Calculated properties

[r²SCAN] trigonal Na₂NiO₂ (space group P3̄m1): magnetic moment per atom = 0.27 μ_B/atom
[WC] cubic NdO₂ (neodymium dioxide) (space group Fm3̄m), external pressure of 4 GPa: average DOS within approximately ±0.2 eV of the Fermi level = 2.616 states/eV per atom, ⟨vF⟩ = 0.373 10⁵ m/s, spin polarization near the Fermi level = 100 %, largest atomic spin magnetic moment = 2.293 Bohr magnetons